Simulation summary

1. bare (111) face of copper, reaction [C4H10O3Si]H* + Ru(EtCp)2 → [C4H10O3Si]Ru(EtCp)* + EtCpH (Ru(EtCp)2 = bis(ethylcyclopentadienyl)ruthenium) at a full inhibitor layer of butyltrihydroxysilane (bound by Si(nBu)(OH)3 → SiC4H11O3* + ½ H2; 5.4 per nm²), less one molecule per cell,, 1.48 nm² slab cell, gas phase at 10 Pa: transition-state theory on rev-vdW-DF2//r2SCAN+rVV10 (remark: not checked against measurements; from a constrained structure, not a true saddle; the final products' energy is unknown; the reference layer relaxed to a lower form; with estimated vibrations) log10 of the net rate per site in s⁻¹ at 150 °C, ignoring competing reactions -50.4, log10 of the net rate per site in s⁻¹ at 250 °C, ignoring competing reactions -40.9, log10 of the net rate per site in s⁻¹ at 350 °C, ignoring competing reactions -34.4
2. pristine TiN(100), reaction RuCpEt(CO)2 → Ru(C5H5)Et(CO)* + CO* (RuCpEt(CO)2 = dicarbonyl(cyclopentadienyl)(ethyl)ruthenium) at a full inhibitor layer of butanethiol (bound by BuSH → C4H9S* + ½ H2; 5.6 per nm²), 1.78 nm² slab cell, gas phase at 10 Pa: transition-state theory on optB88-vdW//r2SCAN+rVV10 (remark: not checked against measurements; a structure isn't fully relaxed; from a constrained structure, not a true saddle; its electronic state is in doubt; other bonds change too; the final products' energy is unknown; the reference layer relaxed to a lower form; with estimated vibrations) log10 of the net rate per site in s⁻¹ at 150 °C, ignoring competing reactions -63.6, log10 of the net rate per site in s⁻¹ at 250 °C, ignoring competing reactions -51.9, log10 of the net rate per site in s⁻¹ at 350 °C, ignoring competing reactions -43.8